missing oxygen atom in amorphous In-Ga-Zn oxide with In, Ga and Zn in the atomic ratio 2:1:3, N = 162 atoms, sample 7, EF − E_CBM = 0, with respect to ½O₂
functional: DFT-HSE06
remark: a learned potential made the glass; not checked against measurements
defect formation energy at the lowest-energy site, q = +2: 2.18 eV
defect formation energy at the lowest-energy site, q = 0: 2.60 eV

interstitial H in amorphous In-Ga-Zn oxide (In:Ga:Zn = 1:2:1), 171-atom sample no. 5, Fermi level at the conduction band minimum, against ½H2
functional: DD-PBE0
remark: a learned potential made the glass; not checked against measurements; includes a lasting rearrangement of the glass
lowest formation energy over all sites for a hydroxyl next to two trapped electrons at charge -1: -0.98 eV

interstitial H in amorphous In-Ga-Zn oxide (In:Ga:Zn = 3:1:1), 168-atom sample no. 7, Fermi level at the conduction band minimum, against ½H2
functional: DFT-r2SCAN
remark: a learned potential made the glass; not checked against measurements
defect formation energy at the lowest-energy site, q = +1: -1.60 eV
minimum formation energy across sites in the -1 charge state, excluding non-hydride configurations at -1: 1.05 eV

H interstitial in amorphous In-Ga-O (In:Ga = 2:1), N = 180 atoms, sample 5, EF − E_CBM = 0, with respect to ½H₂
functional: HISS
remark: a learned potential made the glass; not checked against measurements; includes a lasting rearrangement of the glass
lowest formation energy over all sites for a hydroxyl next to two trapped electrons at charge -1: 0.37 eV

V_O defect in amorphous In-Ga oxide, In/Ga = 1/2, N = 180 atoms, sample 3, EF − E_CBM = 0, with respect to ½O₂
functional: DFT-HSE06
remark: a learned potential made the glass; not checked against measurements
defect formation energy at the lowest-energy site, q = +2: 2.52 eV
defect formation energy at the lowest-energy site, q = 0: 2.81 eV

an O vacancy in amorphous In-Zn oxide (In:Zn = 5:1), 174-atom sample no. 7, Fermi level at the conduction band minimum, against ½O2
functional: DFT-HSE06
remark: a learned potential made the glass; not checked against measurements; corrected for the glass's own relaxation
defect formation energy at the lowest-energy site, q = +2: 0.86 eV

an O vacancy in amorphous InGaZnO4 (cooled at 3 K/ps), 168-atom sample no. 8, Fermi level at the conduction band minimum, against ½O2
functional: DD-PBE0
remark: a learned potential made the glass; not checked against measurements
defect formation energy at the lowest-energy site, q = 0: 2.63 eV

H interstitial in 3:1:2 (In:Ga:Zn) amorphous In-Ga-Zn oxide, N = 168 atoms, sample 3, EF − E_CBM = 0, with respect to ½H₂
functional: DD-PBE0
remark: a learned potential made the glass; not checked against measurements
defect formation energy at the lowest-energy site, q = +1: -0.94 eV
minimum formation energy across sites in the -1 charge state, excluding non-hydride configurations at -1: 0.43 eV
lowest formation energy over all sites for a hydroxyl next to two trapped electrons at charge -1: 0.00 eV